According to r²SCAN, the (11$\bar{2}$0) surface plane of HgGa$_{4}$Sb$_{4}$Te in R3m, No. 160 (8.7 Å thick) has a computed smallest direct gap of 1.207 eV. At the HSE level, the (110) surface plane of La$_{3}$AuS$_{6}$ in P$\bar{1}$, No. 2 (14.2 Å thick) shows a computed smallest direct gap of 1.571 eV. According to GGA-PBEsol, neutral Va$_{Te}$ in a sheet of zirconium monotelluride (36-atom simulation cell, Zr-rich chemical potentials) has a formation energy of 1.1 eV. According to HSE12, the (100) surface of AlB2P2As in I-4m2 (3.4 Å film) has a computed smallest direct gap of 2.460 eV. According to PET-OMat-S (machine-learned potential), Ag$_{2}$InBSe$_{4}$ in I$\bar{4}$, No. 82 has an elastic constant C44 of 21.13 GPa, a Poisson's ratio (Hill average) of 0.354, a longitudinal speed of sound in a polycrystal of 3.690 km/s, a transverse speed of sound in a polycrystal of 1.756 km/s and an elastic Debye temperature of 203.4 K. According to r²SCAN, ScAuSnS$_{4}$ in Imma, No. 74 has a formation energy of -1.0 eV/atom. At the GGA-PBEsol level, Ca3PBr3 in Pm-3m shows a volume of 28 Å³/atom. According to rVV10, Cu$_{Sb}$ (next to 3 Se and 3 Te) in Sb$_{2}$Se$_{2}$Te in R3m, No. 160 (1 out of 14) has a computed gap between filled and empty levels of 0.000 eV. According to r²SCAN, La$_{Sr}$ in BaSrZnAl in R3m, No. 160 (1 out of 7) has a lattice constant a of 4.504 Å, a lattice constant c of 26.11 Å, a mean distance from the doped site to its 6 nearest neighbours of 3.186 Å and a change in volume per atom of -1.040 %. According to mTASK, Se$_{O}$ (6-fold site) in Na$_{6}$S$_{2}$O$_{9}$ in I4/mmm, No. 139 (1 out of 18) has a median energy of the optical transitions of 14.49 eV. At the r²SCAN level, Mn$_{V}$ in trivanadium tetrasulfide in P6$_{3}$/m, No. 176 (1 out of 12) (remark: doubtful: the cells may be in different spin or electronic states, so their differences needn't come from the stated change) shows a substitution energy of -1.3 eV. According to r²SCAN, Co substituting for Cu in CaCu2O2 in I41/amd (25% Co) has a net spin moment of the cell of 2 μB and a largest spin moment on one atom of 1.932 μB. According to DFT-LDA, the (001) surface plane of bcc vanadium (7.4 Å thick) has a density of states within about 0.2 eV of the Fermi level of 1.109 states/eV per atom. According to PBE0, Cl$_{O}$ (4-fold site) in Na$_{4}$MoN$_{2}$O$_{2}$ in P$\bar{1}$, No. 2 (1 out of 8) has a computed widest gap near the Fermi level of 2.317 eV, a computed gap between filled and empty levels of 2.317 eV and a net spin moment of the cell of 1 μB. According to optB88-vdW, the (100) surface plane of SrPdRuGe$_{2}$ in I$\bar{4}$m2, No. 119 (4.2 Å thick) (remark: doubtful) has a density of states within about 0.2 eV of the Fermi level of 0.606 states/eV per atom. At the r²SCAN level, Ba2Zn2PSbO in P1 shows a lattice constant a of 4.193 Å, a lattice constant b of 6.565 Å, a lattice constant c of 7.063 Å, a density of 5.702 g/cm³, a mean distance to the nearest neighbour of 2.422 Å and a mean distance from Sb to its 3 nearest neighbours of 2.707 Å.